- Lu6TaO12 (space group R-3): r2SCAN volume per atom 12.7 Å^3/atom
- ScLaNa$_{2}$SeS$_{3}$ (space group No. 6): optB86b-vdW volume per atom 23.2 Å^3/atom
- Y2CoPdC (space group P4/mmm): optB88-vdW volume per atom 17.7 Å^3/atom
- Ga$_{2}$AlLa$_{3}$Ca$_{3}$Si$_{3}$ (space group No. 5): HSE06 volume per atom 26.3 Å^3/atom